First-principles data

With r²SCAN, we obtain for rhombohedral Cr4GeSe8 (R-3m, No. 166) an average DOS within approximately ±0.4 eV of the Fermi level of 0.430 states/eV per atom, a spin polarisation in the vicinity of the Fermi level of 58.89 % and a largest single-site spin moment (m_max) of 3.063 μ_B.
With r²SCAN, we obtain for Fe5Pt3 (Cmmm) an average DOS within approximately ±0.4 eV of the Fermi level of 0.661 states/eV per atom, a spin polarisation in the vicinity of the Fermi level of -60.15 % and a largest single-site spin moment (m_max) of 3.205 μ_B.
Calculations on trigonal ZrRh3Zn2 (P-3m1, No. 164) with LDA yield an average DOS within approximately ±0.4 eV of the Fermi level of 0.376 states/eV per atom.
With rVV10, we obtain for Se substituting for S (next to 1 Cr and 2 Sb) in triclinic Sb2CrS6 (P-1, No. 2) (substitution level 1/24) an average DOS within approximately ±0.4 eV of the Fermi level of 0.354 states/eV per atom, a cell spin magnetic moment of 9.005 μ_B and a largest single-site spin moment (m_max) of 2.483 μ_B.
With GGA-PBEsol, we obtain for orthorhombic LuZrCoNiAl (Pmm2, No. 25) an average DOS within approximately ±0.4 eV of the Fermi level of 0.888 states/eV per atom.
Calculations on a neutral Tb-site vacancy in tetragonal TbAg2Si2 (I4/mmm, No. 139) (simulation box of 25 atoms) with HSE yield an average DOS within approximately ±0.4 eV of the Fermi level of 0.215 states/eV per atom, a spin polarisation in the vicinity of the Fermi level of 0.41 %, a cell spin magnetic moment of 24.15 μ_B and a largest single-site spin moment (m_max) of 6.073 μ_B.
With LDA, we obtain for In substituting for Ge in tetragonal ZrCuGe (I4/mmm, No. 139) (substitution level 1/10) an average DOS within approximately ±0.4 eV of the Fermi level of 0.392 states/eV per atom.
Calculations on a neutral Ba-on-Mg antisite in BaMg2InGa (I4mm) (25-atom cell) with r²SCAN yield an average DOS within approximately ±0.4 eV of the Fermi level of 0.486 states/eV per atom.